Computed values

Q: What does DFT (r2SCAN) give for an N vacancy near the SiO2/GaN interface, polar faces of GaN (5.9 Å deep in GaN, interface 2, N-face (000-1) GaN/SiO2) (remark: one site in one model; shallow levels aren't counted)?
A: The stable charge state across the GaN band gap is 1 e.

Q: What does DFT (r2SCAN) give for a Ga dangling bond (backed by three N) with added NH2 near the interface of HfO2 on GaN(0001) (0.7 Å deep in GaN, interface 1, Ga-face (0001) GaN/HfO2) (remark: one site in one model; shallow levels aren't counted; a lower structure may be missing; the passivant also bonds to other atoms; its depth differs with its charge)?
A: The stable charge state across the GaN band gap is 0.00 e.

Task: estimate the TASK result for O-for-N substitution near the interface of pseudomorphic Al0.25Ga0.75N on GaN(0001) (3.4 Å into the Al0.25Ga0.75N from interface 1, the Ga face, (0001), of GaN against Al0.25Ga0.75N) (remark: one site in one model; shallow levels aren't counted).
Answer: stable charge state across the GaN band gap 1 e